Calculated properties

Within r2SCAN meta-GGA, a (001) slab of Ni2Cu13 (space group #2) (13.9 Å slab) is found to have a WF of 4.4 eV.